Computed values

HSEsol gives Mg2GeSe4 in I-4 a theoretical Eg of 2.59 eV. In experiments on Mg2GeSe4 (orthorhombic, Pnma), the band gap is 2.02 eV (single crystal). r²SCAN predicts that Y3Sn2Si in Cmcm has a D_calc of 5.76 g/cm³, an energy above the convex hull of competing phases of 39 meV/atom, a cohesive energy per atom of 4.76 eV per atom and a DOS at the Fermi level of 0.47 per eV per atom. r2SCAN+rVV10 predicts that MnBe2C2 in P-3m1 has a cell volume per atom of 7.5 Å^3/atom. r²SCAN gives Sc2PtC in P63/mmc a magnetization M of 0.00 μ_B/atom.